First-principles data

## polar orthorhombic (Pca21) Hf0.5Zr0.5O2 with Y on 6.25% of the cation sites, Ti on 3.12% of the cation sites and compensating vacancies on 1.56% of the O sites, stress-free, one quasi-random Zr15Hf14Y2TiO63 cell
r2SCAN+rVV10 results
cell volume normalised by the number of cation sites: 33.79 Å3
mean anion polar displacement (fluorite reference): 0.265 Å